Within r2SCAN+rVV10//rev-vdW-DF2, BHN(CH$_{3}$)$_{2}$(ads) → N(CH$_{3}$)$_{2}$(ads) + BH(ads) on Mo(321) (remark: not checked against measurements) is found to have a reaction energy with each species adsorbed separately of -0.31 eV. Within CCSD(T)//PBE0-D3(BJ), the gas-phase reaction BCl2(NiPr2) → BCl2(NHiPr) + propene (remark: not checked against measurements) is found to have a one-step enthalpy of the transition state relative to the reactants at 298 K of 319.3 kJ mol⁻¹. the reaction 1/2 [RhCl(CO)2]2(g) + 2 SiH2I2(g) → RhSi(s) + SiI4(g) + 2 CO(g) + 3/2 H2(g) + HCl(g) was studied in CCSD(T) with measured sublimation enthalpies and rev-vdW-DF2's formation energy of the solid, where its reaction enthalpy at 298 K equals -0.99 eV. Within r2SCAN+rVV10, the 180° domain wall on the (21$\bar{3}$0) plane in wurtzite GaN (IDB*, kink density 1 per 2.5 cells, wall displacement via kink migration, ε$_{xx}$ = ε$_{yy}$ = +4% with z along the polar axis) is found to have a mean Ga bond length in the bulk-like region of a domain of 1.985 angstrom, a mean Ga bond length at the domain wall of 1.982 angstrom and an average Ga bond length in the activated state for wall propagation of 1.990 angstrom. The etch step (*Ge)3GeF + HCl(g) → (*Ge)2GeClF + *GeH (HCl breaking the Ge-Ge back bond) on (111)-oriented germanium in which every top surface atom carries one H atom (lateral cell size: 1.25 nm²) was studied in r2SCAN+rVV10, where its Ge-Cl distance at the transition state (a bond that the reaction forms) equals 2.54 Å, its Ge-H distance at the transition state (a bond that the reaction forms) equals 1.81 Å, its chlorine–hydrogen separation in the transition state for the bond that breaks equals 1.55 angstrom, its TS bond distance of the Ge–Ge bond cleaved in the reaction equals 2.92 angstrom and its TS imaginary frequency (lower bound) equals 651 cm^-1. Within RPBE on rescaled rev-vdW-DF2 geometries, substitutional N at the Ti site 0.6 Å below the Si/Ti-terminated C54-TiSi$_{2}$(131) surface (cell edges a₀ < b₀ < c₀, N sits off the site in the optimized structure) (remark: the same calculation in rev-vdW-DF2 missed its lab check on pure metals; metastable, as the impurity lies lower away from the site) is found to have a formation energy of substitutional N at the Ti site relative to NH$_{3}$(g) − 3/2 H$_{2}$(g) and Ti(s) of 2.99 eV and a segregation energy relative to the equivalent site 4.6 Å below the surface (negative if this site is favored) of -1.61 eV. one Mo adatom on free-standing graphene with a H-saturated four-atom hole (one C and its three neighbours removed), one H per each of 6 edge atoms (initial adsorption site, periodic layer of 74 atoms per supercell) was studied in r2SCAN+rVV10, where its adatom-side work function equals 4.03 eV. the Xe + Ir system (two neutral atoms in free space) (ΔE = E$_{pair}$ − ΣE_atom, lowest electronic state identified) was studied in scalar-relativistic Hartree-Fock (remark: not checked against measurements; lacks spin-orbit coupling, which matters here), where its interatomic potential energy U(r) at r = 2 Å equals 6.082 eV, its interatomic potential energy U(r) at r = 2.2 Å equals 3.328 eV, its interatomic potential energy U(r) at r = 2.4 Å equals 1.828 eV, its interatomic potential energy U(r) at r = 2.6 Å equals 1.075 eV and its interatomic potential energy U(r) at r = 2.8 Å equals 0.721 eV. the reaction Ti(CH3CH(CH3)O)* → Ti* + CH3CH(CH3)O* on Al-terminated γ-TiAl(110) was studied in rev-vdW-DF2, where its r(Ti···O) of the scissile bond in the transition structure equals 2.78 angstrom, its transition-state imaginary-mode wavenumber with immobile slab atoms, sign dropped equals 144 cm^-1, its net charge on the adsorbate at the saddle point (Bader partitioning) equals -0.39 e and its ΔE$_{ZPE}$‡ for the forward reaction equals -0.03 eV. Within HSE06+rVV10 on r2SCAN+rVV10 geometries, free-standing monolayer h-BN with a four-atom hole (one B and its three neighbours) (in a periodic sheet of 68 atoms) is found to have a highest occupied molecular orbital (HOMO) energy with respect to vacuum of -6.78 eV and an E$_{LUMO}$ vs. vacuum of -1.82 eV. A gain peak (mostly the Si-H stretch of SiH bonded to three Si; the higher in wavenumber of 2 such) in the infrared difference spectrum (after less before, reacting groups only, field normal to the surface, 20 cm-1 line width) of the step Si-H* + SiMe3(NMe2) → Si-SiMe3* + HNMe2 on Si(111), with one H on each top Si atom (1.2 nm² cell) was studied in r2SCAN+rVV10 (remark: not checked against measurements; this method's intensities are noisy on Si and Ge, and weak ones by twofold or more; the product may have lower forms), where its height-matched single-line IR intensity gained per simulation cell equals 30 km/mol. polar orthorhombic (Pca21) ZrO2 with Ba on 3.12% of the cation sites and compensating vacancies on 1.56% of the O sites ((001) film at +1% biaxial strain, one quasi-random Zr31BaO63 cell, uniform polarization reversal with oxygen crossing the cation planes, through Pbcm) was studied in LDA (remark: not checked against measurements), where its polarisation switching barrier equals 127.9 meV per formula unit, its ΔE between final and initial polarization states, E$_{final}$ − E$_{initial}$, with dopants kept on their original sites equals -0.1 meV per formula unit and its spontaneous polarisation along c, taken as half the switched charge equals 63.9 μC/cm2. Within ωB97M-V//ωB97X-D3(BJ), the gas-phase dissociation TiCl(OEt)⁻ → TiCl + OEt⁻ (remark: not checked against measurements) is found to have an energy of dissociation at 0 K of 4.13 eV. Within r2SCAN on r2SCAN+rVV10 geometries, a surface C atom (bonded to 3 H and Si; level with the surface's top heavy atom; one of 4 alike) of α-cristobalite SiO$_{2}$ (101) with a trimethylsiloxy grafting density of 2.4 nm⁻² and a surface OH density of 2.4 nm⁻² (remark: one of several forms of this termination) is found to have a C Bader charge (ground state) of -0.75 e, a Bader atomic charge q(C) in the core-hole final state, hole charge counted of -1.42 e and a range (max − min) of C 1s shifts over like atoms in the initial-state approximation of 0.10 eV. Heusler LuNi2Sn [Fm-3m] (r2SCAN structure) was studied in HSE06 + Boltzmann transport with a constant mean free path (remark: the same calculation in r2SCAN missed its lab check), where its apparent carrier density 1/(e·abs(⟨R$_{H}$⟩)) at 295 K equals 1.77 ×10²² cm⁻³ and its Hall mobility at 295 K normalized to a 1 nm mean free path equals 2.67 cm²/Vs. $\mathrm{W_{Hf}}$ in baddeleyite-type HfO$_{2}$ (spin state with total moment 2 μB for defect charge 0 and 3 μB for defect charge -1) was studied in HSE06 (remark: such values missed their lab check), where its Franck–Condon energy E$_{FC}$ in final charge state 0, from the ground-state geometry of initial charge state -1 equals 1.40 eV, its S (q = 0, from the q = -1 geometry) equals 38, its effective harmonic phonon energy of the q = 0 potential energy curve in the 0/-1 configuration coordinate diagram equals 32 meV and its effective harmonic phonon energy of the q = -1 potential energy curve in the 0/-1 configuration coordinate diagram equals 25 meV. Within HSE06 on r2SCAN+rVV10 geometries, wurtzite-type Al$_{0.75}$Sc$_{0.25}$N with gallium substituted on 16.7% of the cation sites (biaxially strained (+2%) (0001) film, single Al$_{28}$Sc$_{12}$Ga$_{8}$N$_{48}$ SQS, coherent polarization reversal through the layered hexagonal phase) (remark: not checked against measurements) is found to have a polarisation switching barrier of 208.5 meV per formula unit. Within r2SCAN-D4//ωB97X-D3(BJ), the gas-phase dissociative ionization e⁻ + RhCp(NH3) → RhCp + NH3⁺ + 2 e⁻ (remark: not checked against measurements) is found to have a thermodynamic threshold energy at 0 K of 11.11 eV. The reaction [C4H10O3P]H* + MoO2Cl2 → [C4H10O3P]MoOCl2(OH)* at a full inhibitor layer of butylphosphonic acid (bound by BuPO3H2 → PC4H10O3* + ½ H2; 5.4 per nm²) on bare W(110) slab (1.48 nm² supercell, gas pressure 10 Pa) was studied in transition-state theory on rev-vdW-DF2//r2SCAN+rVV10 (remark: not checked against measurements; the adsorbed precursor is ionized, so this holds only at about one per cell; the product can fall back, so it assumes a further step that takes 1 s; with estimated vibrations), where its log10 of the net rate per site in s⁻¹ at 250 °C, ignoring competing reactions equals -13.2, its log10 of the net rate per site in s⁻¹ at 400 °C, ignoring competing reactions equals -13.5 and its log10 of the net rate per site in s⁻¹ at 550 °C, ignoring competing reactions equals -13.5. Ta(CH$_{3}$OH)N on N-terminated ε-TaN(10$\bar{1}$1) was studied in optB88-vdW//rev-vdW-DF2 (remark: the same calculation in rev-vdW-DF2 missed its lab check), where its E$_{form}$ (ref. Ta(s), CH$_{4}$(g), H$_{2}$O(g), NH$_{3}$(g), H$_{2}$(g)) equals -0.88 eV. Within transition-state theory on HSE06-D3(BJ)//r2SCAN+rVV10, the reaction O-H* + HfCp2Cl2 → O-Hf(C5H5)2Cl* + HCl (HfCp2Cl2 = dichlorobis(cyclopentadienyl)hafnium) on Cu2O(100) with 5.6 bridging OH per nm² (a model of copper's native oxide) (1.43 nm² cell, gas at 10 Pa) (remark: r2SCAN+rVV10 missed its lab check on sticking probabilities) is found to have a log10 of the net rate per site in s⁻¹ at 150 °C, ignoring competing reactions of 4.1, a log10 of the net rate per site in s⁻¹ at 250 °C, ignoring competing reactions of 4.1, a log10 of the net rate per site in s⁻¹ at 350 °C, ignoring competing reactions of 3.8 and a log10 of the net rate per site in s⁻¹ at 450 °C, ignoring competing reactions of 3.3. polar orthorhombic (Pca21) ZrO$_{2}$ with Mg on 9.38% of the cation sites and compensating vacancies on 4.69% of the O sites (fully relaxed, single Zr$_{29}$Mg$_{3}$O$_{61}$ SQS) was studied in HSE06 on r2SCAN+rVV10 geometries (remark: not checked against measurements; a more distorted form of the stress-free polar phase is lower), where its computed band-gap energy (counting any defect levels) equals 5.10 eV. Within r2SCAN on HSE06 geometries, $\mathrm{As_{Al}}$ in alpha-Al$_{2}$O$_{3}$ [R$\bar{3}$c, No. 167] (charge -3, spin 1/2, about C1 symmetry, nucleus: Al with 6 O at 1.85 to 2.02 Å, 2.67 Å from the atom with the most spin) (remark: this charge is never the stable one; the isotropic part lacks core polarization) is found to have a ²⁷Al Fermi contact coupling A$_{iso}$ of 20.2 MHz and an axial part b of the aluminum-27 hyperfine interaction (A∥ = A$_{iso}$ + 2b) of 5.04 MHz. Within r2SCAN, a Ga atom (bonded to 6 O; 3.85 Å from the defect) at an O vacancy (charge 0; the missing O was bonded to 4 Ga; nearest metals Ga at 1.4 Å, Ga at 2.0 Å, Ga at 2.1 Å, Ga at 2.2 Å and Ga at 3.4 Å) in amorphous Ga$_{2}$O$_{3}$ (a-Ga$_{2}$O$_{3}$) (remark: not checked against measurements; a learned potential made the glass; with the core hole its sign may differ) is found to have an initial-state Ga 1s core-level binding energy shift relative to the Ga average in the defect-free film of 0.33 eV and an initial-state Ga 1s core-level binding energy shift relative to the same atom in the defect-free structure of 0.02 eV. Within scalar-relativistic r2SCAN, an isolated pair of neutral Ne and In atoms (lowest electronic state found, positive if the In end is positive) is found to have a permanent dipole moment (PDM) at R = 3 Å of -0.28 D. the reactant complex (RC) of the oxidative addition Ru(CO)$_{4}$(g) + SiH$_{2}$Cl$_{2}$(g) → RuH(SiHCl$_{2}$)(CO)$_{4}$(g) (multiplicity = 1) was studied in r2SCAN-D4//ωB97X-D3(BJ) (remark: not checked against measurements), where its enthalpy change from the free reactants at 298 K equals -28.2 kJ mol⁻¹. Within ωB97M-V//ωB97X-D3(BJ), the gas-phase dissociative electron attachment e⁻ + InMe2(SMe) → InMe2 + SMe⁻ (remark: not checked against measurements) is found to have a thermodynamic threshold energy at 0 K of 1.34 eV. Within LAK on r2SCAN geometries, a Ga atom (bonded to 4 O; 3.79 Å from the defect) at interstitial H (charge +1; as a hydroxyl; nearest metals Zn at 2.4 Å, Zn at 2.4 Å, In at 2.7 Å, In at 3.4 Å and Ga at 3.5 Å) in amorphous In-Ga-Zn oxide (In:Ga:Zn = 2:2:1) (remark: such values missed their lab check; a learned potential made the glass) is found to have a ⁷¹Ga NMR quadrupolar coupling parameter C_Q of -19.6 MHz. Within transition-state theory with Eckart tunneling on r2SCAN-D4//ωB97X-D3(BJ), the gas-phase oxidative addition Rh(C2H4)Cp + H2 → RhH2(C2H4)Cp (remark: the same calculation in ωB97M-V missed its lab check on rates; in ωB97M-V at 300 °C it's limited by collisions, so only an upper bound; overstated, as the saddle lies below the reactants; may be far slower at low pressure) is found to have a log10 k$_{HPL}$ at 100 °C (k in cm³/molecule/s) of -8.8, a log10 k$_{HPL}$ at 200 °C (k in cm³/molecule/s) of -8.8, a log10 k$_{HPL}$ at 300 °C (k in cm³/molecule/s) of -8.7 and a log10 k$_{HPL}$ at 400 °C (k in cm³/molecule/s) of -8.7. Within transition-state theory on HSE06-D3(BJ)//r2SCAN+rVV10, the reaction N-H* + HfCl4 → N-HfCl3* + HCl at a full inhibitor layer of 1,2-ethanedithiol (bound by ethanedithiol + NH2* → C2H5S2* + NH3; 3.4 per nm²) on a-Si$_{3}$N$_{4}$ slab terminated by NH$_{2}$ (4.3 nm⁻²) and NH (4.3 nm⁻²) (1.16 nm² supercell, gas pressure 10 Pa) (remark: not checked against measurements; from a constrained structure, not a true saddle; its edge-sharing tetrahedra may be unusually reactive; one patch of a glass that a learned potential made; the reference layer relaxed to a lower form; the slab has a lower form; with estimated vibrations) is found to have a log10[k(250 °C)/s⁻¹] for the adsorbed precursor state reacting of -6.0. Within PBE0-D3(BJ)//ωB97X-D3(BJ), the insertion reaction Ga(CH$_{3}$)$_{3}$ + SiCl$_{2}$ → Ga(SiCl$_{2}$CH$_{3}$)(CH$_{3}$)$_{2}$ in the gas phase is found to have a ΔH$_{rxn}$ at 298 K of -192.8 kJ mol⁻¹. As_In defect near the interface between Al$_{2}$O$_{3}$ and In-terminated InAs(001) (6.8 Å into the InAs from interface 1, the upper cation-terminated (001) face of InAs against Al2O3, at a site bonded to 4 As) was studied in HSE06 (remark: one site in one model; one charge is only metastable; this method missed its lab check; includes rebonding), where its vertical trap level above E$_{V}$ of InAs, charge state +2 → +1 equals 0.55 eV, its E$_{relax}$ after vertical transition (+2 → +1) equals 0.08 eV, its vertical trap level above E$_{V}$ of InAs, charge state +1 → +2 equals 0.04 eV, its E$_{relax}$ after vertical transition (+1 → +2) equals 0.43 eV and its configuration-coordinate difference ΔQ between the +2 and +1 charge states equals 8.1 amu^½ Å.